Within DFT (PBEsol), ordered In0.5Ga0.5N (R3m, No. 160) (-1.5% uniaxial strain along [0001]) is found to have a length of lattice vector a of 3.360 Å, a unit-cell edge length c of 16.28 Å, a density of 6.654 g/cm³, a nearest-neighbor distance averaged over all atoms of 1.985 Å, a shortest Ga–neighbor distance in the first coordination shell of 1.911 Å and a longest Ga–X distance (X = first-shell neighbor) of 2.022 Å.